Simulation summary

r2SCAN ΔSCF on r2SCAN+rVV10 geometries predicts that an In atom (in C2H6In; bonded to 2 C, and to P and In of the surface) of reacted InMe3 (split into C2H6In (on In and P) and CH3 (on P)) on bare (110) face of InP (coverage 0.68 per nm²) (remark: not checked against measurements; other products may be lower) has a BE(In 3d5/2) − BE(In 3d5/2, In bonded to 3 C in gaseous InMe3) of -2.02 eV, a ΔBE_initial(In 3d5/2) vs. In bonded to 3 C in gaseous InMe3 of 0.32 eV and an indium 3d5/2 core-level shift, final-state component, relative to In bonded to 3 C in gaseous trimethylindium (TMIn) of -2.34 eV.
r2SCAN ΔSCF on r2SCAN+rVV10 geometries gives a surface In atom (bonded to 5 O, and to F of the adsorbate; 0.8 Å below the adsorbate-free surface's top heavy atom; one of 2 alike) beside reacted F2 (split into 2 × F (on In)) on bare bixbyite In2O3(111) (coverage 0.56 per nm²) (remark: its lab check passed, but had no case like this; other products may be lower) a ΔE_B(In 3d5/2) relative to the substrate line of -0.06 eV, an initial-state contribution to the In 3d5/2 core-level shift relative to the substrate peak of -0.25 eV and a final-state relaxation term in BE(In 3d5/2) − BE(substrate In 3d5/2) of 0.19 eV.